DFT results

rhombohedral cesium tribromogermanate(11-20) surface (R3m), 16.0 Å film by DFT-PBE → valence band maximum below the vacuum level 5.57 eV
Ge2InSbTe5 (P3m1) by r²SCAN+rVV10 → a 4.207 angstrom, length of lattice vector c 17.45 angstrom